1. monoclinic hafnium oxide in P2_1/c, (Ta_Hf–Al_Hf) defect complex, most stable geometry for each charge state: DFT-r2SCAN (remark: not checked against measurements) relaxation volume of the defect with charge 0 -7.6 Å^3, dE_f/dε for biaxial strain in the (001) plane, tension positive, q = 0 245 meV/%, dE_f/dε (uniaxial stress ∥ [100], tensile ε > 0, q = 0) 51 meV/%
2. zinc-blende AlAs in F-43m, Si on Al's site next to a vacancy of Al, in its lowest form at each charge: DFT-HSE06 (remark: not checked against measurements) relaxation volume in charge state -2 with the Fermi level at the valence band maximum -16.0 Å^3, ΔV_rel (q = -2, E_F = E_C) -9.2 Å^3, (dE_f/dε_∥)_min over orientations, (001) biaxial strain, tension positive, q = -2, E_F = E_VBM 67 meV/%, maximum dE_f/dε over defect orientations for biaxial tensile strain in the (001) plane, q = -2, E_F at the VBM 86 meV/%, lowest slope of formation energy vs. tensile strain among defect orientations, uniaxial stress along [110], charge -2, Fermi level at the valence band maximum 28 meV/%, formation energy change per unit tensile strain under [110] uniaxial stress, highest value over orientations, q = -2, E_F at the valence band maximum 43 meV/%
3. θ-Al2O3 in C2/m, interstitial S, in the lowest form on its migration path: DFT-HSE06 (remark: not checked against measurements) relaxation volume in charge state -2 with the Fermi level at the valence band maximum 18.1 Å^3, ΔV_rel (q = -2, E_F = E_C) 3.5 Å^3
4. zirconium disilicide in Cmcm, P_i, ground-state configuration, P substitutes on the Si sublattice and kicks the Si atom out, 3 Si + 4 Zr nearest neighbours, Si atoms displaced from ideal positions: DFT-r2SCAN (remark: rough, from a coarse k-mesh) relaxation volume 15.3 Å^3
5. zinc-blende gallium arsenide, (H_i–Te_As) defect complex, most stable geometry for each charge state: DD-r2SCAN relaxation volume of the defect with charge 0 15.6 Å^3, dE_f/dε for biaxial strain in the (001) plane, tension positive, q = 0 -83 meV/%, strain sensitivity of the defect formation energy under [110] uniaxial tensile stress, signed minimum over orientations (q = 0) -43 meV/%, highest slope of formation energy vs. tensile strain among defect orientations, uniaxial stress along [110], charge 0 -39 meV/%
6. cubic Y2O3 in Ia-3, F on O's site next to Si on Y's site, in its lowest form at each charge: DD-r2SCAN (remark: not checked against measurements) relaxation volume in charge state +2 with the Fermi level at the valence band maximum -11.7 Å^3, ΔV_rel (q = +2, E_F = E_C) -2.3 Å^3, (dE_f/dε_∥)_min over orientations, (001) biaxial strain, tension positive, q = +2, E_F = E_VBM 82 meV/%, maximum dE_f/dε over defect orientations for biaxial tensile strain in the (001) plane, q = +2, E_F at the VBM 131 meV/%, lowest slope of formation energy vs. tensile strain among defect orientations, uniaxial stress along [110], charge +2, Fermi level at the valence band maximum 19 meV/%, formation energy change per unit tensile strain under [110] uniaxial stress, highest value over orientations, q = +2, E_F at the valence band maximum 69 meV/%
7. cubic scandium oxide, (v_Sc–La_Sc) defect complex, in the energetically most favorable arrangement on its migration route: DFT-HSE06 (remark: a rival form or path lies close; not checked against measurements) relaxation volume in charge state -3 with the Fermi level at the valence band maximum 24.5 Å^3, ΔV_rel (q = -3, E_F = E_C) 20.6 Å^3
8. ordered Hf0.5Zr0.5O2 in Pc, (W_Hf–La_Hf) defect complex, alloy with ordered site occupancies, energetically preferred defect structure taken separately for each charge: DFT-r2SCAN (remark: not checked against measurements) relaxation volume in charge state -1 with the Fermi level at the valence band maximum 12.6 Å^3, ΔV_rel (q = -1, E_F = E_C) 10.5 Å^3
9. CuAu-type In0.5Ga0.5As, (v_In–Te_As) defect complex, alloy with ordered site occupancies, energetically preferred defect structure taken separately for each charge: DFT-r2SCAN (remark: not checked against measurements) relaxation volume in charge state -2 with the Fermi level at the valence band maximum -15.4 Å^3, ΔV_rel (q = -2, E_F = E_C) -46.2 Å^3, rate of change of the formation energy with equibiaxial tensile strain in (001), charge -2, Fermi level at the top of the valence band 151 meV/%, formation energy change per unit tensile strain under uniaxial stress along [100] (tetragonal axes), lowest value over orientations, q = -2, E_F at the valence band maximum 68 meV/%, max ∂E_form/∂ε for uniaxial stress along tetragonal [100], tension positive, maximum taken over orientations, charge state q = -2, ε_F = VBM 81 meV/%
10. wurtzite GaN in P63mc, Be on Ga's site next to Ca on Ga's site, in its lowest form at each charge: DFT-r2SCAN (remark: the pair may not be bound; not checked against measurements) relaxation volume in charge state -2 with the Fermi level at the valence band maximum 4.5 Å^3, ΔV_rel (q = -2, E_F = E_C) -6.9 Å^3, rate of change of the formation energy with equibiaxial tensile strain in (001), charge -2, Fermi level at the top of the valence band -76 meV/%, lowest slope of formation energy vs. tensile strain among defect orientations, uniaxial stress along [100], charge -2, Fermi level at the valence band maximum -31 meV/%, formation energy change per unit tensile strain under [100] uniaxial stress, highest value over orientations, q = -2, E_F at the valence band maximum -15 meV/%
11. rhombohedral LaAlO3 in R-3c, N on O's site next to a vacancy of O, in its lowest form at each charge: DD-r2SCAN (remark: rough, as the host's stress is far from linear; not checked against measurements) relaxation volume in charge state -1 with the Fermi level at the valence band maximum 1.5 Å^3, ΔV_rel (q = -1, E_F = E_C) 2.9 Å^3, rate of change of the formation energy with equibiaxial tensile strain in (001), charge -1, Fermi level at the top of the valence band -4 meV/%, lowest slope of formation energy vs. tensile strain among defect orientations, uniaxial stress along [100], charge -1, Fermi level at the valence band maximum -73 meV/%, formation energy change per unit tensile strain under [100] uniaxial stress, highest value over orientations, q = -1, E_F at the valence band maximum 44 meV/%
12. 2H-aluminum nitride, (Mg_Al–Ge_Al) defect complex, most stable geometry for each charge state: DD-r2SCAN (remark: not checked against measurements) relaxation volume of the defect with charge 0 4.9 Å^3, dE_f/dε for biaxial strain in the (001) plane, tension positive, q = 0 -106 meV/%, strain sensitivity of the defect formation energy under [100] uniaxial tensile stress, signed minimum over orientations (q = 0) -42 meV/%, highest slope of formation energy vs. tensile strain among defect orientations, uniaxial stress along [100], charge 0 -35 meV/%
13. hafnium silicate in I4_1/amd, (Y_Hf–N_O) defect complex, most stable geometry for each charge state: DFT-r2SCAN (remark: not checked against measurements) relaxation volume of the defect with charge 0 11.3 Å^3
14. c-silicon, (Ga_Si–Bi_Si) defect complex, most stable geometry for each charge state: DFT-r2SCAN relaxation volume of the defect with charge 0 17.9 Å^3, dE_f/dε for biaxial strain in the (001) plane, tension positive, q = 0 -137 meV/%, strain sensitivity of the defect formation energy under [110] uniaxial tensile stress, signed minimum over orientations (q = 0) -65 meV/%, highest slope of formation energy vs. tensile strain among defect orientations, uniaxial stress along [110], charge 0 -63 meV/%
15. beta-gallium oxide, (Mg_Ga–Fe_Ga) defect complex, most stable geometry for each charge state: DFT-r2SCAN (remark: not checked against measurements) relaxation volume in charge state -1 with the Fermi level at the valence band maximum 5.1 Å^3, ΔV_rel (q = -1, E_F = E_C) -2.1 Å^3
16. TiSi2 in Fddd, interstitial S, another low site, S takes a site of Si and pushes that atom out, S next to 5 Ti and 6 Si, host Si displaced off the lattice sites, 0.04 Å from the nearest ideal Si site: DFT-r2SCAN (remark: rough, from a coarse k-mesh) relaxation volume 17.0 Å^3